r²SCAN+SOC run on La2Pd4AuAl3 in No. 115 finished: electronic DOS in a window of about ±0.4 eV centered on the Fermi energy = 0.588 states/eV per atom
DFT (r2SCAN) run on Fe2Pd3Ni in No. 12 finished: net magnetic moment μ = 1.4 Bohr magnetons per atom
r²SCAN+SOC run on Ti2RuB2 in P4/mbm, neutral Ru-on-Ti antisite, 30-atom cell finished: electronic DOS in a window of about ±0.4 eV centered on the Fermi energy = 0.382 states/eV per atom
optB86b-vdW run on Pt4Pd3Al in C2/m, Cd substituting for Al, 1 in 4 finished: electronic DOS in a window of about ±0.4 eV centered on the Fermi energy = 1.028 states/eV per atom
Hartree-Fock run on Y3MoO6 in R-3 finished: polycrystalline shear modulus in the Voigt-Reuss-Hill approximation = 75.25 GPa, aggregate Young's modulus Y (VRH) = 195.6 GPa, elastic stiffness c11 = 281.2 GPa, elastic stiffness c12 = 99.55 GPa, elastic stiffness c13 = 122.5 GPa
DFT (LDA) run on TiMnRuSn(110) slab in No. 216, 6.5 Å thick finished: electron work function = 4.7 eV
DFT (r2SCAN) run on Ag2SiS3 in No. 14, substitutional Pt on the Ag site (4-fold site), Pt doping level: 12.5% (remark: doubtful: this method may have relaxed the cell to another structure than the given one) finished: maximum local spin moment = 0.364 Bohr magnetons
r²SCAN+D3(BJ) run on Zn2In4Se5S3 in No. 6 (remark: doubtful: it includes the strain energy of another functional's geometry) finished: formation energy = -0.7 eV/atom